Simulation summary

A (010) slab of ZrNb2 (space group Fmmm) (slab thickness = 19.7 Å) was studied in PW91, where its density of states at the Fermi level equals 1.547 states/eV per atom. Within PBEsol, Hf2CoNi3Si4 (space group Cm) is found to have a density of states at the Fermi level of 0.716 states/eV per atom.